DFT results

C1 Ca1 N1 Ni1 in No. 129 was studied in DFT-r2SCAN, where its nearest neighbours (C–N) equals 1.32 Å, its nearest neighbours (Ni–C) equals 2.09 Å and its nearest neighbours (Ca–N) equals 2.41 Å.

P1 Sc2 Te1 in No. 160 was studied in DFT-r2SCAN, where its nearest neighbours (Sc–P) equals 2.61 Å and its nearest neighbours (Sc–Te) equals 2.98 Å.

Fr2AuAs in Cmcm was studied in r²SCAN+rVV10, where its nearest neighbours (Au–As) equals 2.50 Å and its nearest neighbours (Fr–Au) equals 3.70 Å.

Within r²SCAN+rVV10, Se2 Ta3 in No. 39 is found to have a nearest neighbours (Ta–Se) of 2.54 Å and a nearest neighbours (Ta–Ta) of 2.81 Å.

Ac1 Np2 O8 in No. 12 was studied in DFT-r2SCAN, where its nearest neighbours (Np–O) equals 1.85 Å and its nearest neighbours (Ac–O) equals 2.43 Å.

Within DFT-r2SCAN, Ca3 N6 Pu1 Th2 in No. 12 is found to have a nearest neighbours (Pu–N) of 2.39 Å, a nearest neighbours (Th–N) of 2.47 Å and a nearest neighbours (Ca–N) of 2.57 Å.

RbPTeO5 in P-1 was studied in DFT-r2SCAN, where its nearest neighbours (P–O) equals 1.49 Å, its nearest neighbours (Te–O) equals 1.89 Å and its nearest neighbours (Rb–O) equals 2.78 Å.

Within DFT-r2SCAN, Ca4Cu4Si3 in Cmcm is found to have a nearest neighbours (Cu–Si) of 2.41 Å, a nearest neighbours (Ca–Cu) of 2.85 Å and a nearest neighbours (Ca–Si) of 2.92 Å.

Within DFT-r2SCAN, Mn1 S3 Sr2 in No. 62 is found to have a nearest neighbours (Mn–S) of 2.37 Å and a nearest neighbours (Sr–S) of 2.95 Å.

Hf1 Ni1 Zn5 in No. 123 was studied in DFT-r2SCAN, where its nearest neighbours (Ni–Zn) equals 2.43 Å, its nearest neighbours (Zn–Zn) equals 2.54 Å and its nearest neighbours (Hf–Zn) equals 2.78 Å.

C<sub>24</sub>H<sub>23</sub>NO<sub>5</sub>S in No. 1 was studied in r²SCAN+rVV10, where its nearest neighbours (H–O) equals 0.99 Å, its nearest neighbours (H–N) equals 1.02 Å, its nearest neighbours (C–H) equals 1.08 Å, its nearest neighbours (C–O) equals 1.21 Å, its nearest neighbours (C–C) equals 1.37 Å and its nearest neighbours (C–S) equals 1.70 Å.

Al1 Fe2 Ge1 in No. 123 was studied in DFT-r2SCAN, where its nearest neighbours (Fe–Ge) equals 2.48 Å and its nearest neighbours (Fe–Al) equals 2.55 Å.

Ag2 Hf1 Sc1 Sn2 in No. 156 was studied in DFT-r2SCAN, where its nearest neighbours (Ag–Sn) equals 2.72 Å, its nearest neighbours (Hf–Ag) equals 2.95 Å and its nearest neighbours (Sc–Ag) equals 2.97 Å.

K2SnF8 in C2/m was studied in DFT-r2SCAN, where its nearest neighbours (F–F) equals 1.41 Å, its nearest neighbours (Sn–F) equals 1.97 Å and its nearest neighbours (K–F) equals 2.62 Å.

KFe2Br8 in C2/m was studied in r²SCAN+U+rVV10, where its nearest neighbours (Fe–Br) equals 2.33 Å and its nearest neighbours (K–Br) equals 3.24 Å.

Within DFT-r2SCAN, ordered SrIn<sub>1.5</sub>Al<sub>0.5</sub> in No. 156 is found to have a nearest neighbours (In–Al) of 2.95 Å, a nearest neighbours (In–In) of 2.97 Å, a nearest neighbours (Sr–Al) of 3.28 Å and a nearest neighbours (Sr–In) of 3.29 Å.

Al1 Ti1 Zr2 in No. 123 was studied in DFT-r2SCAN, where its nearest neighbours (Zr–Al) equals 3.01 Å and its nearest neighbours (Zr–Ti) equals 3.01 Å.

Within r²SCAN+rVV10, Bi2 Pr1 Rb3 Se6 in No. 12 is found to have a nearest neighbours (Bi–Se) of 2.97 Å, a nearest neighbours (Pr–Se) of 3.00 Å and a nearest neighbours (Rb–Se) of 3.40 Å.

Ca1 Cr4 O8 in No. 166 was studied in r²SCAN+U, where its nearest neighbours (Cr–O) equals 1.92 Å and its nearest neighbours (Ca–O) equals 2.40 Å.

Within DFT-r2SCAN, Be5 Rh6 Ta1 in No. 71 is found to have a nearest neighbours (Rh–Be) of 2.40 Å and a nearest neighbours (Ta–Rh) of 2.54 Å.

Pd3 S2 in No. 15 was studied in DFT-r2SCAN, where its nearest neighbours (Pd–S) equals 2.33 Å.

Within DFT-r2SCAN, Ag1 La3 Mg2 in No. 123 is found to have a nearest neighbours (La–Ag) of 3.32 Å and a nearest neighbours (La–Mg) of 3.41 Å.

Fe1 Ga1 V1 in No. 107 was studied in DFT-r2SCAN, where its nearest neighbours (V–Fe) equals 2.47 Å and its nearest neighbours (Fe–Ga) equals 2.58 Å.

Ca1 Cd1 Cl5 Rb1 in No. 15 was studied in r²SCAN+rVV10, where its nearest neighbours (Cd–Cl) equals 2.46 Å, its nearest neighbours (Ca–Cl) equals 2.63 Å and its nearest neighbours (Rb–Cl) equals 3.20 Å.

Within DFT-r2SCAN, Ce3 Ni1 Pb2 Pt2 Sn1 in No. 38 is found to have a nearest neighbours (Ni–Sn) of 2.67 Å, a nearest neighbours (Ni–Pb) of 2.82 Å, a nearest neighbours (Pt–Sn) of 2.90 Å and a nearest neighbours (Ce–Pt) of 3.04 Å.

Within DFT-r2SCAN, Al8 Au3 Y3 in No. 12 is found to have a nearest neighbours (Au–Al) of 2.55 Å, a nearest neighbours (Al–Al) of 2.65 Å and a nearest neighbours (Y–Al) of 3.07 Å.

Within DFT-r2SCAN, B1 O6 Y3 in No. 36 is found to have a nearest neighbours (B–O) of 1.50 Å and a nearest neighbours (Y–O) of 2.16 Å.

Cu1 Er1 Sn1 in No. 194 was studied in DFT-r2SCAN, where its nearest neighbours (Cu–Sn) equals 2.57 Å and its nearest neighbours (Er–Cu) equals 3.16 Å.

Cu1 Sn2 Y3 in No. 62 was studied in DFT-r2SCAN, where its nearest neighbours (Cu–Sn) equals 2.66 Å, its nearest neighbours (Y–Cu) equals 2.90 Å and its nearest neighbours (Y–Sn) equals 3.12 Å.

Al1 Fe1 Pd14 in No. 123 was studied in DFT-r2SCAN, where its nearest neighbours (Fe–Pd) equals 2.70 Å, its nearest neighbours (Pd–Al) equals 2.70 Å and its nearest neighbours (Pd–Pd) equals 2.70 Å.

Ba3 Cl2 Ge1 in No. 71 was studied in r²SCAN+rVV10, where its nearest neighbours (Ba–Ge) equals 3.24 Å and its nearest neighbours (Ba–Cl) equals 3.26 Å.

Within r²SCAN+rVV10, C<sub>15</sub>H<sub>13</sub>ClN<sub>2</sub>O<sub>3</sub> in No. 2 is found to have a nearest neighbours (H–Cl) of 2.10 Å.